Q: What does DFT (r2SCAN) give for Sc4Ni3Au in R-3m?
A: The ε_2^inter(0.5 eV) is 19, the ε_2^inter(0.75 eV) is 11, the ε_2^inter(1 eV) is 11, the ε_2^inter(1.25 eV) is 7.0, the ε_2^inter(1.5 eV) is 5.7 and the ε_2^inter(2 eV) is 6.7.

Task: estimate the DFT (r2SCAN) result for TiPt12In3 in P4/mmm.
Answer: ε_2^inter(3 eV) 19 and ε_2^inter(5 eV) 6.6

Task: estimate the r²SCAN+rVV10 result for Sc7CBr12 in R3.
Answer: C11 63.2 GPa, C12 16.8 GPa, C13 16.0 GPa, C33 70.6 GPa, C44 23.4 GPa and C14 0.2 GPa

Task: estimate the r²SCAN+rVV10 result for Cu2HfBr6 in R-3.
Answer: m_h* (ab plane) 1.1 mₑ and effective hole mass along the crystallographic c axis 43 mₑ

Q: What does DFT (r2SCAN) give for Au3Sn2Si in C2/c?
A: The unscreened free-electron (Drude) plasma energy is 4.63 eV, the lowest principal unscreened plasma frequency is 4.08 eV, the lowest plasmon energy ħω_pl is 11.79 eV, the negative of the ratio of the real to the imaginary part of the permittivity at 633 nm is 0.39, the solar-weighted absorptance of an optically thick sample is 35 % and the visible light transmittance of a 10 nm film is 20 %.

Task: estimate the GW (G0W0@r²SCAN) result for Sr2YAg5S6 in C2/m.
Answer: calculated VBM–CBM gap 2.46 eV

Task: estimate the DFT (r2SCAN) result for Na6Po2O in P-3m1.
Answer: CBM effective mass 0.17 mₑ

Q: What does DFT (r2SCAN) give for Ti2Cu2Al in P42/mnm?
A: The magnetization is 0.15 T and the spin polarisation at the Fermi level is -21 %.

Q: What does DFT (r2SCAN) give for Ir-193 Mossbauer data on Ti2MoIr in Fm-3m?
A: The Ir IS vs. Ir metal is 1.67 mm/s and the Ir quadrupole splitting is 0.00 mm/s.

Q: What does DFT (r2SCAN) give for Ti2FeCoIr2Ga2 in P-4m2?
A: The Co–Ga nearest-neighbor distance is 2.59 Å, the Ir–Ga nearest-neighbor distance is 2.59 Å, the Ti–Fe nearest-neighbor distance is 2.59 Å and the Ti–Ir nearest-neighbor distance is 2.59 Å.

Task: estimate the r²SCAN+U result for CuRuTeO6 in C2/c.
Answer: magnitude of the Ru quadrupole coupling constant 102 MHz, highest ν_NQR(Ru) 30.2 MHz, electric field gradient V_zz at Te 5.41 ×10²¹ V/m² and η of the EFG at Te 0.15

Task: estimate the r²SCAN+U+rVV10 result for Tl3Fe2Cl8 in P-1.
Answer: magnetization 0.28 T and spin polarisation at the Fermi level -100 %